With r2SCAN, we obtain for NaAu(IO3)4 [P1] a gold electric field gradient (V_zz) of 14.1 ×10²¹ V/m² and a quadrupole asymmetry parameter for gold of 0.29.
With r2SCAN, we obtain for Co3IrPt4 [Pmma] an iridium electric field gradient (V_zz) of -5.60 ×10²¹ V/m², a quadrupole asymmetry parameter for iridium of 0.22, an Ir quadrupolar coupling constant C_Q (absolute value) of 111 MHz and a max. NQR freq. (Ir) of 55.7 MHz.
With r2SCAN, we obtain for Sc4Ir2CuZn [R-3m] an iridium electric field gradient (V_zz) of 0.08 ×10²¹ V/m², a quadrupole asymmetry parameter for iridium of 0.00, an Ir quadrupolar coupling constant C_Q (absolute value) of 1.52 MHz and a max. NQR freq. (Ir) of 0.759 MHz.
Calculations on CaTiIr2Ge [I-4m2] with r2SCAN yield an iridium electric field gradient (V_zz) of -29.6 ×10²¹ V/m², a quadrupole asymmetry parameter for iridium of 0.55, an Ir quadrupolar coupling constant C_Q (absolute value) of 584 MHz and a max. NQR freq. (Ir) of 306 MHz.
With r2SCAN, we obtain for La2Ir2Sn [Immm] an iridium electric field gradient (V_zz) of 25.3 ×10²¹ V/m² and a quadrupole asymmetry parameter for iridium of 0.72.
With r2SCAN, we obtain for BaAuZn2 [R3m] a gold electric field gradient (V_zz) of 32.6 ×10²¹ V/m² and a quadrupole asymmetry parameter for gold of 0.00.
Calculations on La5Ir2Au2 [Cmce] with r2SCAN yield an iridium electric field gradient (V_zz) of -13.9 ×10²¹ V/m², a quadrupole asymmetry parameter for iridium of 0.56, an Ir quadrupolar coupling constant C_Q (absolute value) of 275 MHz, a max. NQR freq. (Ir) of 145 MHz, a gold electric field gradient (V_zz) of 5.72 ×10²¹ V/m² and a quadrupole asymmetry parameter for gold of 0.66.
Calculations on AuSn4Sb [Cmcm] with r2SCAN yield a gold electric field gradient (V_zz) of -8.30 ×10²¹ V/m², a quadrupole asymmetry parameter for gold of 0.22, an Au quadrupolar coupling constant C_Q (absolute value) of 110 MHz and a max. NQR freq. (Au) of 55.4 MHz.